First-principles data

LDA run on Ga₂MnNiZn₄ (P4/mmm) (remark: not the ground state; doubtful: it includes the strain energy of another functional's geometry) finished: E_f = 0.11 eV atom⁻¹
PBEsol+D3(BJ) run on Cu₄InMg₃ (I4/mmm) (remark: doubtful: it includes the strain energy of another functional's geometry) finished: E_f = -0.09 eV atom⁻¹